Au4Pd3Mg [No. 21]; DFT (r2SCAN); electric field gradient (EFG) V_zz at magnesium nuclei: -0.40 ×10²¹ V/m²; quadrupole asymmetry parameter for magnesium: 0.90; unsigned quadrupole coupling constant (QCC) of Mg: 1.92 MHz; max. NQR freq. (Mg): 0.517 MHz
SnPtO4 [No. 10]; DFT (r2SCAN); Pugh's ratio B/G: 2.43; speed of longitudinal sound waves: 6.01 km/s; S-wave velocity V_S: 3.10 km/s; mean sound velocity v_m: 3.47 km/s; Debye temperature: 458 K; minimum lattice contribution to the thermal conductivity: 1.3 W m⁻¹ K⁻¹
ZnAgF4 [No. 14]; hybrid DFT (HSE06); magnitude of the largest Ag magnetic moment within atomic spheres: 0.62 μB
CaSr2Ba8 [No. 12]; DFT (r2SCAN); electric field gradient (EFG) V_zz at strontium nuclei: -0.76 ×10²¹ V/m²; quadrupole asymmetry parameter for strontium: 0.67; unsigned quadrupole coupling constant (QCC) of Sr: 5.57 MHz; max. NQR freq. (Sr): 0.895 MHz; electric field gradient (EFG) V_zz at calcium nuclei: -0.30 ×10²¹ V/m²; quadrupole asymmetry parameter for calcium: 0.67
PuTlCl5 [No. 15]; r²SCAN+rVV10; modulus of the Pu atomic spin moment with SO coupling: 3.64 μB; total m_s (with SOC): 3.85 μB per formula unit
SnDyF7 [No. 4]; DFT (r2SCAN); VB1–VB2 splitting: 0.00 eV
Mo2ZnO4 [No. 227]; r²SCAN+U; splitting between the top valence band and the next same-spin band: 0.09 eV
SnAg2Se3 [No. 44]; HSE06 + SOC; m_h* in the heaviest direction: 33 m₀; m_dh*: 1.2 m₀; valence band effective density of states N_v at 300 K: 3.4e+19 cm⁻³